{"formula": "Y2RuAgC", "sg": "P4/mmm", "case": "La substituting for Y, 1 in 12", "xc": "r2SCAN", "lattice parameter along the a axis [Å]": 5.022, "unit cell dimension c [Å]": 3.874, "average distance from the dopant site to its 2 nearest neighbors [Å]": 2.604, "ΔV_atom/V_atom [%]": 1.372}
{"formula": "Ni12Au2Co13", "sg": "I4/mmm", "case": "far configuration", "xc": "r2SCAN+rVV10", "remark": "doubtful: it includes the strain energy of another functional's geometry", "defect–defect interaction energy (negative if attractive) [eV]": -0.260}
{"formula": "PdAuSnBi", "sg": "P3m1", "case": "neutral Pd-on-Au antisite, 36-atom cell, from the pure elements", "xc": "optB88-vdW", "remark": "doubtful: it includes the strain energy of another functional's geometry", "defect formation energy [eV]": -0.49}
{"formula": "ZnCd4S2Te3", "sg": "Cm", "xc": "HSE06", "calculated energy band gap [eV]": 0.95}